Compound; Space group; Method; Remark; Energy of mixing from LuHOSe and ScHOSe in the P21/m structure [meV/atom]
H₂LuO₂ScSe₂; Pm; AM05; doubtful: it includes the strain energy of another functional's geometry; 5.649